Simulation summary

Formula & System & Method & Remark & Result \\
\hline
gas-phase reaction Ge(mmp)2 → Ge(mmp) + mmp & mmp: 1-methoxy-2-methyl-2-propoxo & PBE0-D3(BJ) & not checked against measurements & enthalpy of bond dissociation at 298 K 378.6 kJ/mol; entropy of reaction at 298 K and 1 bar 225 J/(mol K) \\
gas-phase reaction TeH(nPr) → TeH + nPr & - & ωB97M(2)//PBE0-D3(BJ) & spin-orbit coupling is treated only roughly & enthalpy of bond dissociation at 298 K 221.3 kJ/mol \\
gas-phase reaction BiH2(SMe) → BiH2 + SMe & - & ωB97M(2)//PBE0-D3(BJ) & not checked against measurements & enthalpy of bond dissociation at 298 K 208.5 kJ/mol \\
gas-phase reaction InMe2(hmds) → InMe2 + hmds & hmds: bis(trimethylsilyl)amido & r2SCAN-D4//PBE0-D3(BJ) & not checked against measurements & enthalpy of bond dissociation at 298 K 322.9 kJ/mol \\
gas-phase reaction Hf(NiPr2)4 → Hf(NiPr2)3 + NiPr2 & - & ωB97M-V//PBE0-D3(BJ) & not checked against measurements; the functionals disagree widely & enthalpy of bond dissociation at 298 K 370.2 kJ/mol; Gibbs energy change on reaction at 298 K and 1 bar 298 kJ/mol; Gibbs energy change on reaction at 500 K and 1 bar 250 kJ/mol; Gibbs energy change on reaction at 700 K and 1 bar 203 kJ/mol \\
gas-phase reaction Zr(OtBu)4 → Zr(OtBu)3 + OtBu & - & ωB97M(2)//PBE0-D3(BJ) & not checked against measurements & enthalpy of bond dissociation at 298 K 486.0 kJ/mol \\
gas-phase reaction Hf(OMe)4(NHMe2) → Hf(OMe)4 + HNMe2 & - & CCSD(T)//PBE0-D3(BJ) & not checked against measurements & enthalpy of bond dissociation at 298 K 77.3 kJ/mol \\
gas-phase reaction SnMe3(SH) → SnMe3 + SH & - & ωB97M(2)//PBE0-D3(BJ) & not checked against measurements & enthalpy of bond dissociation at 298 K 328.3 kJ/mol \\
gas-phase reaction PPhCl2 → PCl2 + Ph & - & ωB97M-V//PBE0-D3(BJ) & not checked against measurements & enthalpy of bond dissociation at 298 K 338.4 kJ/mol; Gibbs energy change on reaction at 298 K and 1 bar 284 kJ/mol; Gibbs energy change on reaction at 500 K and 1 bar 245 kJ/mol; Gibbs energy change on reaction at 700 K and 1 bar 208 kJ/mol \\
gas-phase reaction Rh(hfac)(CO)2 → Rh(hfac)(CO) + CO & hfac: hexafluoroacetylacetonato & PBE0-D3(BJ) & not checked against measurements & enthalpy of bond dissociation at 298 K 227.3 kJ/mol; entropy of reaction at 298 K and 1 bar 162 J/(mol K) \\
gas-phase reaction Ag(hfac)(PEt3) → Ag(hfac) + PEt3 & hfac: hexafluoroacetylacetonato & ωB97M(2)//PBE0-D3(BJ) & not checked against measurements & enthalpy of bond dissociation at 298 K 184.5 kJ/mol \\
gas-phase reaction SbCl2(NMe2) → SbCl2 + NMe2 & - & CCSD(T)//PBE0-D3(BJ) & not checked against measurements & enthalpy of bond dissociation at 298 K 240.7 kJ/mol \\
gas-phase reaction Cd(OH) → Cd + OH & - & ωB97M-V//PBE0-D3(BJ) & not checked against measurements & enthalpy of bond dissociation at 298 K 142.9 kJ/mol; Gibbs energy change on reaction at 298 K and 1 bar 116 kJ/mol; Gibbs energy change on reaction at 500 K and 1 bar 97 kJ/mol; Gibbs energy change on reaction at 700 K and 1 bar 79 kJ/mol \\
gas-phase reaction MoCl5(NH3) → MoCl5 + NH3 & - & r2SCAN-D4//PBE0-D3(BJ) & this method missed its lab check & enthalpy of bond dissociation at 298 K 100.5 kJ/mol \\
gas-phase reaction Ir(tfac)3 → Ir(tfac)2 + tfac & tfac: trifluoroacetylacetonato & ωB97M-V//PBE0-D3(BJ) & not checked against measurements & enthalpy of bond dissociation at 298 K 323.7 kJ/mol; Gibbs energy change on reaction at 298 K and 1 bar 256 kJ/mol; Gibbs energy change on reaction at 500 K and 1 bar 208 kJ/mol; Gibbs energy change on reaction at 700 K and 1 bar 160 kJ/mol \\
gas-phase reaction Ge(NH2)2(NMe2)2 → Ge(NH2)2(NMe2) + NMe2 & - & CCSD(T)//PBE0-D3(BJ) & not checked against measurements & enthalpy of bond dissociation at 298 K 320.1 kJ/mol \\
gas-phase reaction MoF5(OtBu) → MoF5 + OtBu & - & r2SCAN-D4//PBE0-D3(BJ) & not checked against measurements & enthalpy of bond dissociation at 298 K 304.8 kJ/mol \\
the gas-phase reaction Si(NEt2)(OMe)3 → Si(OMe)3 + NEt2 & - & ωB97M(2)//PBE0-D3(BJ) & not checked against measurements & enthalpy of bond dissociation at 298 K 429.6 kJ/mol \\
the gas-phase reaction MoO2Et2 → MoO2Et + Et & - & ωB97M-V//PBE0-D3(BJ) & - & enthalpy of bond dissociation at 298 K 254.9 kJ/mol; Gibbs energy change on reaction at 298 K and 1 bar 202 kJ/mol; Gibbs energy change on reaction at 500 K and 1 bar 164 kJ/mol; Gibbs energy change on reaction at 700 K and 1 bar 127 kJ/mol \\
the gas-phase reaction InBr3 → InBr2 + Br & - & ωB97M(2)//PBE0-D3(BJ) & not checked against measurements & enthalpy of bond dissociation at 298 K 310.7 kJ/mol \\
gas-phase reaction PbCl2 → PbCl + Cl & - & ωB97M(2)//PBE0-D3(BJ) & spin-orbit coupling is treated only roughly & enthalpy of bond dissociation at 298 K 323.6 kJ/mol \\
gas-phase reaction PMe2(NHMe) → PMe2 + NHMe & - & CCSD(T)//PBE0-D3(BJ) & not checked against measurements & enthalpy of bond dissociation at 298 K 314.2 kJ/mol \\
gas-phase reaction SiF3(NSi2H6) → SiF3 + NSi2H6 & NSi2H6: disilylamido & ωB97M(2)//PBE0-D3(BJ) & not checked against measurements & enthalpy of bond dissociation at 298 K 523.5 kJ/mol \\
gas-phase reaction Ti(CF3)(OMe)3 → Ti(OMe)3 + CF3 & - & PBE0-D3(BJ) & - & enthalpy of bond dissociation at 298 K 239.8 kJ/mol; entropy of reaction at 298 K and 1 bar 212 J/(mol K) \\